DFT results

When monoclinic Ga$_{2}$Al$_{10}$As$_{3}$P$_{5}$Sb$_{4}$ in Cm is calculated with DFT (PBEsol), the ρ is 3.711 g/cc, the mean distance to the closest neighbouring atom is 2.451 Å, the cell parameter a is 40.75 Å, the unit cell dimension b is 4.065 Å, the length of lattice vector c is 6.999 Å and the conventional unit-cell parameter β is 99.87 deg. When Nb2TiVS2O6 in Amm2 is calculated with r2SCAN meta-GGA, the ρ is 4.797 g/cc, the mean distance to the closest neighbouring atom is 2.044 Å, the cell parameter a is 6.111 Å, the unit cell dimension b is 6.495 Å, the length of lattice vector c is 7.756 Å and the average nearest-neighbor distance around O (CN = 3) is 2.032 Å. We ran r2SCAN meta-GGA on monoclinic Ta$_{2}$W$_{4}$Ga$_{7}$B in C2 and found that its ρ is 12.67 g/cc, its mean distance to the closest neighbouring atom is 2.519 Å, its cell parameter a is 5.181 Å, its unit cell dimension b is 17.49 Å, its length of lattice vector c is 5.179 Å and its conventional unit-cell parameter β is 116.9 deg. We ran r2SCAN meta-GGA on cubic Ni$_{3}$RhAl$_{8}$ in Pm-3m and found that its ρ is 4.471 g/cc, its mean distance to the closest neighbouring atom is 2.453 Å, its cell parameter a is 5.685 Å, its average nearest-neighbor distance around Rh (CN = 8) is 2.504 Å and its average nearest-neighbor distance around Ni (CN = 8) is 2.448 Å. When monoclinic NbMoHfTiO$_{8}$ in P2 is calculated with r2SCAN meta-GGA, the ρ is 5.810 g/cc, the mean distance to the closest neighbouring atom is 1.972 Å, the cell parameter a is 5.550 Å, the unit cell dimension b is 5.553 Å, the length of lattice vector c is 5.711 Å and the conventional unit-cell parameter β is 118.1 deg. We ran r2SCAN+D3(BJ) on monoclinic Hf$_{2}$Te$_{3}$SCl$_{4}$ in Cm and found that its ρ is 5.614 g/cc, its mean distance to the closest neighbouring atom is 2.535 Å, its cell parameter a is 6.485 Å, its unit cell dimension b is 12.43 Å, its length of lattice vector c is 7.254 Å and its conventional unit-cell parameter β is 112.5 deg. When orthorhombic LaYAl$_{2}$O$_{6}$ in Imm2 is calculated with r2SCAN meta-GGA, the ρ is 5.954 g/cc, the mean distance to the closest neighbouring atom is 1.983 Å, the cell parameter a is 5.297 Å, the unit cell dimension b is 7.481 Å, the length of lattice vector c is 5.318 Å and the average nearest-neighbor distance around La (CN = 12) is 2.664 Å. We ran r2SCAN meta-GGA on orthorhombic BaLaSiGe in Cmc2$_{1}$ and found that its ρ is 5.262 g/cc, its mean distance to the closest neighbouring atom is 2.918 Å, its cell parameter a is 4.686 Å, its unit cell dimension b is 14.92 Å, its length of lattice vector c is 6.805 Å and its average nearest-neighbor distance around Si (CN = 2) is 2.535 Å. We ran DFT (PBEsol) on Ba2IrCuS4O2 in C2/m and found that its ρ is 6.158 g/cc, its mean distance to the closest neighbouring atom is 2.178 Å, its cell parameter a is 7.242 Å, its unit cell dimension b is 10.85 Å, its length of lattice vector c is 5.823 Å and its conventional unit-cell parameter β is 125.5 deg. When monoclinic Cs$_{2}$Cu$_{2}$Cd$_{2}$SeS$_{3}$ in Cm is calculated with r2SCAN meta-GGA, the ρ is 4.700 g/cc, the mean distance to the closest neighbouring atom is 2.521 Å, the cell parameter a is 14.43 Å, the unit cell dimension b is 6.604 Å, the length of lattice vector c is 5.880 Å and the conventional unit-cell parameter β is 90.02 deg. When Ag2HgSeI2 in Cmc21, orthorhombic is calculated with r2SCAN meta-GGA, the ρ is 6.264 g/cc, the mean distance to the closest neighbouring atom is 2.668 Å, the cell parameter a is 14.18 Å, the unit cell dimension b is 7.631 Å, the length of lattice vector c is 7.340 Å and the average nearest-neighbor distance around Se (CN = 4) is 2.600 Å. When Ca4Pb6As6O24BrCl in P-3 is calculated with DFT (PBEsol), the ρ is 6.067 g/cc, the mean distance to the closest neighbouring atom is 1.933 Å, the cell parameter a is 10.24 Å, the length of lattice vector c is 7.085 Å, the average nearest-neighbor distance around Cl (CN = 14) is 3.276 Å and the average nearest-neighbor distance around Br (CN = 14) is 3.333 Å. We ran r2SCAN meta-GGA on monoclinic Au$_{4}$Ag$_{3}$CdIn in Cm and found that its ρ is 13.67 g/cc, its unit cell dimension b is 4.234 Å, its length of lattice vector c is 8.745 Å, its average nearest-neighbor distance around In (CN = 12) is 2.957 Å and its average nearest-neighbor distance around Cd (CN = 12) is 2.942 Å. We ran r2SCAN meta-GGA on Sc4TeS3Se in P-1 and found that its ρ is 4.115 g/cc, its mean distance to the closest neighbouring atom is 2.624 Å, its cell parameter a is 6.582 Å, its unit cell dimension b is 7.523 Å, its length of lattice vector c is 8.626 Å and its average nearest-neighbor distance around Te (CN = 4) is 2.863 Å. We ran r2SCAN+D3(BJ) on In2S5 in C2/m and found that its ρ is 3.922 g/cc, its mean distance to the closest neighbouring atom is 2.437 Å, its cell parameter a is 12.13 Å, its unit cell dimension b is 3.704 Å, its length of lattice vector c is 8.821 Å and its conventional unit-cell parameter β is 123.6 deg. We ran HSE06+D3 on monoclinic ZrSSe in Cm and found that its ρ is 4.529 g/cc, its mean distance to the closest neighbouring atom is 2.589 Å, its cell parameter a is 13.91 Å, its unit cell dimension b is 3.717 Å, its length of lattice vector c is 8.985 Å and its conventional unit-cell parameter β is 106.7 deg. When monoclinic AlGaPSb in Pm is calculated with r2SCAN meta-GGA, the ρ is 4.239 g/cc, the mean distance to the closest neighbouring atom is 2.439 Å, the cell parameter a is 6.715 Å, the unit cell dimension b is 4.092 Å, the length of lattice vector c is 7.111 Å and the conventional unit-cell parameter β is 90.18 deg. We ran HSE06 hybrid DFT on La3LuAl4O12 in Im-3m and found that its ρ is 7.038 g/cc, its mean distance to the closest neighbouring atom is 2.027 Å, its cell parameter a is 7.493 Å, its average nearest-neighbor distance around La (CN = 12) is 2.659 Å and its average nearest-neighbor distance around Lu (CN = 12) is 2.621 Å. We ran r2SCAN meta-GGA on Mg5PdIn2 in I4/mmm and found that its ρ is 4.723 g/cc, its mean distance to the closest neighbouring atom is 3.040 Å, its cell parameter a is 6.156 Å, its length of lattice vector c is 8.490 Å, its average nearest-neighbor distance around Pd (CN = 12) is 3.053 Å and its average nearest-neighbor distance around Mg (CN = 12) is 3.053 Å. We ran r2SCAN meta-GGA on monoclinic Ba$_{2}$MgGa$_{2}$As$_{4}$ in C2/m and found that its ρ is 5.276 g/cc, its mean distance to the closest neighbouring atom is 2.687 Å, its cell parameter a is 15.98 Å, its unit cell dimension b is 4.069 Å, its length of lattice vector c is 7.552 Å and its conventional unit-cell parameter β is 108.9 deg. We ran r2SCAN meta-GGA on stannite Cu$_{2}$CdGeS$_{4}$ and found that its ρ is 4.620 g/cc, its mean distance to the closest neighbouring atom is 2.300 Å, its cell parameter a is 5.499 Å, its length of lattice vector c is 10.47 Å and its average nearest-neighbor distance around S (CN = 4) is 2.350 Å. In the lab, Cu2CdGeS4 (orthorhombic, Pmn21) shows a density of 4.6 g/cm³ (from X-ray cell). When monoclinic BeZnCd$_{8}$S$_{4}$Te$_{6}$ in Pm is calculated with HSE06 hybrid DFT, the ρ is 5.307 g/cc, the mean distance to the closest neighbouring atom is 2.557 Å, the cell parameter a is 7.534 Å, the unit cell dimension b is 4.348 Å, the length of lattice vector c is 18.02 Å and the conventional unit-cell parameter β is 98.08 deg. We ran DFT (PBEsol) on Ca5Ir3S9O3 in P-62m and found that its ρ is 4.745 g/cc, its mean distance to the closest neighbouring atom is 2.305 Å, its cell parameter a is 11.34 Å, its length of lattice vector c is 3.497 Å, its mean O NN distance is 2.170 Å and its mean S NN distance is 2.329 Å. When hexagonal K$_{3}$P in P6$_{3}$/mmc is calculated with DFT (PBEsol), the ρ is 1.795 g/cc, the mean distance to the closest neighbouring atom is 3.269 Å, the cell parameter a is 5.636 Å, the length of lattice vector c is 9.970 Å and the average nearest-neighbor distance around K (CN = 9) is 3.565 Å. Experiment gives it a = 5.69, c = 10.05 Å (Na3As type). We ran HSE06+D3 on monoclinic BiSbSe$_{3}$ in Cm and found that its ρ is 6.538 g/cc, its mean distance to the closest neighbouring atom is 2.799 Å, its cell parameter a is 7.053 Å, its unit cell dimension b is 12.21 Å, its length of lattice vector c is 10.05 Å and its conventional unit-cell parameter β is 90.08 deg. When monoclinic Ba$_{2}$SrIrO$_{6}$ in C2/m is calculated with HSE06 hybrid DFT, the ρ is 6.890 g/cc, the mean distance to the closest neighbouring atom is 2.133 Å, the cell parameter a is 10.40 Å, the unit cell dimension b is 6.006 Å, the length of lattice vector c is 6.120 Å and the conventional unit-cell parameter β is 124.9 deg. We ran HSE06 hybrid DFT on cubic Ca$_{6}$SnSiNF in F-43m and found that its ρ is 3.064 g/cc, its mean distance to the closest neighbouring atom is 2.574 Å, its cell parameter a is 9.694 Å, its average nearest-neighbor distance around Sn (CN = 12) is 3.429 Å and its average nearest-neighbor distance around Si (CN = 12) is 3.429 Å. We ran r2SCAN meta-GGA on Ti6Co2NiPd3 in Cmmm and found that its ρ is 7.664 g/cc, its mean distance to the closest neighbouring atom is 2.617 Å, its cell parameter a is 3.978 Å, its unit cell dimension b is 11.94 Å, its length of lattice vector c is 7.147 Å and its average nearest-neighbor distance around Co (CN = 12) is 2.650 Å. When Nb8Sn3AuC4 in Imm2 is calculated with r2SCAN meta-GGA, the ρ is 8.907 g/cc, the mean distance to the closest neighbouring atom is 2.379 Å, the cell parameter a is 3.223 Å, the unit cell dimension b is 27.94 Å, the length of lattice vector c is 5.567 Å and the average nearest-neighbor distance around Au (CN = 12) is 3.096 Å. We ran r2SCAN meta-GGA on orthorhombic Sn$_{2}$CdPb$_{2}$SeTe$_{4}$ in Amm2 and found that its ρ is 7.077 g/cc, its mean distance to the closest neighbouring atom is 3.005 Å, its cell parameter a is 6.371 Å, its unit cell dimension b is 6.372 Å, its length of lattice vector c is 31.29 Å and its average nearest-neighbor distance around Pb (CN = 6) is 3.214 Å. We ran r2SCAN meta-GGA on rhombohedral Pd$_{4}$CoCu$_{3}$O$_{8}$ in R-3m and found that its ρ is 7.686 g/cc, its mean distance to the closest neighbouring atom is 1.937 Å, its cell parameter a is 5.787 Å, its length of lattice vector c is 17.95 Å, its average nearest-neighbor distance around Co (CN = 6) is 1.898 Å and its average nearest-neighbor distance around Cu (CN = 6) is 1.977 Å. We ran DFT (PBEsol) on monoclinic La$_{4}$FeNiO$_{8}$ in C2/m and found that its ρ is 7.120 g/cc, its mean distance to the closest neighbouring atom is 2.119 Å, its cell parameter a is 13.03 Å, its unit cell dimension b is 5.226 Å, its length of lattice vector c is 5.466 Å and its conventional unit-cell parameter β is 90.40 deg.